compound  system  method  remark  result
a-Si<sub>3</sub>N<sub>4</sub> surface bearing 4.3 NH<sub>2</sub> groups and 4.3 NH groups per nm²  reaction [C6H5O]* + HfCl4 → Cl* + [C6H5O]HfCl3 at a full inhibitor layer of phenol (bound by phenol → C6H5O* + H*; 1.7 per nm²), less one molecule per cell,, 1.16 nm² surface unit cell  r2SCAN+rVV10  an unconfirmed saddle; one patch of a glass that a learned potential made; the slab has a lower form  reacting Hf-O distance at the transition state 2.01 Å; reacting Cl-Si distance at the transition state 3.42 Å; reacting Hf-Cl distance at the transition state 2.55 Å; reacting O-Si distance at the transition state 5.48 Å
amorphous HfO2 with 6.7 OH per nm²  reaction HfCl4 → HfCl3* + Cl* at a full inhibitor layer of 1,2-ethanedithiol (bound by ethanedithiol + OH* → C2H5S2* + H2O; 3.3 per nm²), less one molecule per cell,, 1.19 nm² cell  r2SCAN+rVV10  one patch of a glass that a learned potential made; the inhibitors move aside, over an unknown barrier  reacting Hf-O distance at the transition state 2.04 Å; reacting Cl-Hf distance at the transition state (shorter of two) 2.81 Å; reacting Cl-Hf distance at the transition state (longer of two) 2.95 Å
Cu (111), bare  reaction [C7H5O2]* + HfCl4 → Cl* + [C7H5O2]HfCl3* at a full inhibitor layer of benzoic acid (bound by PhCOOH → C7H5O2* + ½ H2; 5.4 per nm²), less one molecule per cell,, 1.48 nm² surface unit cell  r2SCAN+rVV10  -  reacting Hf-O distance at the transition state 2.11 Å; reacting Hf-Cl distance at the transition state 2.93 Å; reacting Cl-Cu distance at the transition state 3.30 Å
amorphous SiO<sub>2</sub> with 4.1 OH/nm²  reaction [C7H5O2]* + HfCl4 → Cl* + [C7H5O2]HfCl3 at a full inhibitor layer of benzoic acid (bound by PhCOOH + OH* → C7H5O2* + H2O; 3.4 per nm²), 1.45 nm² surface unit cell  r2SCAN+rVV10  an unconfirmed saddle; one patch of a glass that a learned potential made; the slab has a lower form  reacting Hf-O distance at the transition state 3.65 Å; reacting Cl-Si distance at the transition state 2.44 Å; reacting Hf-Cl distance at the transition state 2.56 Å; reacting O-Si distance at the transition state 1.87 Å